DFT results

Task: estimate the HSE06 result for the (11-20) surface of CsNaPH in P3m1 (10.2 Å film).
Answer: film thickness measured between the outermost atomic centers 8.378 Å and closest atom–atom distance 1.438 Å

Task: estimate the PBEsol result for the (110) surface of CoAsO4 in Imma (4.0 Å film).
Answer: highest spin moment of any atom 1.545 μ_B